Calculations on CoSc4Te [Pnma] with r2SCAN+rVV10 yield a bulk elastic modulus of 75 GPa.

With DFT-r2SCAN, we obtain for IrOsSc2 [Fm-3m] a bulk elastic modulus of 179 GPa.

With r2SCAN+rVV10, we obtain for BiSr4I5 [C2/m] a bulk elastic modulus of 17 GPa.

With DFT-r2SCAN, we obtain for In4C3 [R-3m] a bulk elastic modulus of 107 GPa.

Calculations on Mg5CaO6 [C2/m] with DFT-r2SCAN yield a bulk elastic modulus of 154 GPa.

Calculations on Bi2K5Sb2 [C2/m] with r2SCAN+rVV10 yield a bulk elastic modulus of 16 GPa.

With DFT-r2SCAN, we obtain for V3Ti2C5 [C2/m] a bulk elastic modulus of 296 GPa.

Calculations on Ag2InAlTe4 [I-4] with DFT-r2SCAN yield a bulk elastic modulus of 44 GPa.

With r2SCAN+rVV10, we obtain for Bi2Sb2Te3 [R-3m] a bulk elastic modulus of 35 GPa.

Calculations on InLa2O2 [I4/mmm] with DFT-r2SCAN yield a bulk elastic modulus of 56 GPa.

Calculations on SnAu2Mg7 [R-3m] with DFT-r2SCAN yield a bulk elastic modulus of 43 GPa.

Calculations on PtCaF6 [R-3] with DFT-r2SCAN yield a bulk elastic modulus of 19 GPa.

Calculations on Y2Te3 [Fddd] with r2SCAN+rVV10 yield a bulk elastic modulus of 35 GPa.

Calculations on GaSiO3 [P21] with DFT-r2SCAN yield a bulk elastic modulus of 40 GPa.

Calculations on Sc4Sb3Te [Cmmm] with DFT-r2SCAN yield a bulk elastic modulus of 70 GPa.

Calculations on Pt8Nd2Si [Amm2] with DFT-r2SCAN yield a bulk elastic modulus of 182 GPa.